DFT results

low-density a-InGaZnO4 (ρ = 5.53 g/cm³), Zn atom (with a share of the trapped electrons; neighbours O at 1.98, 2.05 and 2.07 Å; nearest metal In at 2.57 Å; 2.03 Å from the defect) at an O vacancy (charge 0; the missing O was bonded to 3 In and 1 Zn; nearest metals In at 1.7 Å, Zn at 2.0 Å, In at 2.5 Å, In at 2.9 Å and In at 2.9 Å)
functional: LAK on r2SCAN geometries
remark: such values missed their lab check; a learned potential made the glass
⁶⁷Zn quadrupole coupling constant (C_Q): 17.1 MHz
electric-field-gradient (EFG) asymmetry η: 0.30